Simulation summary

At the GGA-PBEsol level, Ti$_{2}$HfCN$_{2}$ [P3m1] (-1.5% biaxial strain in the (11-20) plane) shows a N(E) within ~0.2 eV of E$_{F}$ of 0.341 states/eV per atom, an E(ε) − E(0) of 9.096 meV per atom and an average in-plane stress (tensile positive) of -9.434 GPa.
At the TPSS level, Zr$_{2}$Ti$_{2}$CN$_{3}$ [R-3m] (-0.75% biaxial strain in the (0001) plane) shows a N(E) within ~0.2 eV of E$_{F}$ of 0.329 states/eV per atom.